SCAN gives MgLaLuO₄ (Aem2, No. 39) (at 6 GPa) an electron effective mass of 1.15 electron masses.
r2SCAN gives NaRhS₂ (P3̄m1, No. 164) an electron effective mass of 0.40 electron masses.
TASK gives ordered LaTa₀.₅Nb₀.₅O₄ (C2, No. 5) (-0.8% biaxial strain parallel to (100)) an electron effective mass of 3.13 electron masses.
Experiment gives SiO2 (amorphous) an electron mass of 0.5 m_e (film, tunnelling effective mass, thermally grown thin oxide, Fowler-Nordheim tunnelling). PBEsol+D3 predicts that β-tridymite SiO₂ (shear strain of +1.5% between the [112̄0] and [0001] directions) has an electron effective mass of 2.31 electron masses.
vdW-DF-cx predicts that InGa₅Te₃Se₃ (Cm, No. 8) (+1% biaxial strain parallel to (001)) has an electron effective mass of 0.26 electron masses.
r2SCAN predicts that CdAl2Te4 (P-42m) has an electron effective mass of 0.23 electron masses.
r2SCAN gives Ca₂CdPSb (Cmc2₁, No. 36) (+1% strain applied along the [100] axis) (remark: doubtful) an electron effective mass of 0.20 electron masses.
AM05 gives MgLiCuSnSTe₃ (P1, No. 1) (remark: doubtful) an electron effective mass of 0.15 electron masses.
PBEsol+SOC predicts that Y₂S₂Te (P3̄m1, No. 164) has an electron effective mass of 0.60 electron masses.
N12 gives SrCa2MoN4 (Pmn21) an electron effective mass of 1.39 electron masses.
rev-vdW-DF2 gives CdSbO₂F (P2₁/m, No. 11) (-2% strain applied along the [010] axis) an electron effective mass of 0.91 electron masses.
rVV10 gives C₃H₁₂BN (R3m, No. 160) an electron effective mass of 0.83 electron masses.
PBEsol+D3 gives C₄H₁₆B₅NO₁₁ (P1, No. 1) an electron effective mass of 0.73 electron masses.
r²SCAN+D3(BJ) gives C₂H₄O₂SSe (Pc, No. 7) an electron effective mass of 1.01 electron masses.
r2SCAN gives ordered MgSn₀.₅Ge₀.₅P₂ (I4̄, No. 82) (remark: doubtful) an electron effective mass of 0.45 electron masses.
PBEsol predicts that Cu₂ScAlSe₄ (I4̄2m, No. 121) has an electron effective mass of 0.93 electron masses.
As measured, unstrained KTaO3 (perovskite, Pm-3m) has an electron mass of 0.8 m_e (density-of-states, Seebeck coefficient). HSE06 predicts that KTaO₃ (Pm3̄m, No. 221) (+2% biaxial strain parallel to (110)) has an electron effective mass of 0.42 electron masses.
r2SCAN predicts that Mg₃Zn₃SeTe₅ (P3m1, No. 156) has an electron effective mass of 0.24 electron masses.
r2SCAN gives Cd₅OTe₄ (I4̄m2, No. 119) an electron effective mass of 0.08 electron masses.
r²SCAN+D3(BJ) gives ZrSe₂O₆ (P3̄m1, No. 164) an electron effective mass of 1.00 electron masses.
r2SCAN gives Na6Si2O7 (P2/c) an electron effective mass of 0.49 electron masses.
r²SCAN+D3(BJ) gives C₅FeO₅ (C2/c, No. 15) ((001) plane strained biaxially by +2%, remaining dimensions unchanged) an electron effective mass of 3.99 electron masses.
r2SCAN gives Tl₃SeO₄F (I4/mcm, No. 140) an electron effective mass of 0.52 electron masses.
PBEsol+SOC predicts that Rb₂NaCoH₆ (P3̄m1, No. 164) (remark: doubtful) has an electron effective mass of 0.51 electron masses.
r2SCAN gives Y4C3 (I-43d) (at 1.5 GPa) an electron effective mass of 0.21 electron masses.
r²SCAN+D3(BJ) gives TeBr₄ (I4₁/amd, No. 141) an electron effective mass of 1.09 electron masses.
optB88-vdW predicts that C₅H₁₁NO₂ (P2₁/c, No. 14) (at 6 GPa) (remark: doubtful) has an electron effective mass of 4.17 electron masses.
rVV10 gives C₆H₁₄O₅ (C2, No. 5) (at 4.5 GPa) an electron effective mass of 2.90 electron masses.
PBEsol predicts that Al₂NbVO₈ (Pmma, No. 51) ((001) plane strained biaxially by +2.4%, remaining dimensions unchanged) (remark: doubtful) has an electron effective mass of 4.11 electron masses.
WC gives K₅H₄Cl (R3̄m, No. 166) (remark: doubtful) an electron effective mass of 0.64 electron masses.
PBEsol predicts that Ba₂BiCl (R3̄m, No. 166) has an electron effective mass of 0.37 electron masses.
TASK gives BTe (Fmm2, No. 42) (shear strain of +2.25% between the [010] and [100] directions) (remark: doubtful) an electron effective mass of 0.37 electron masses.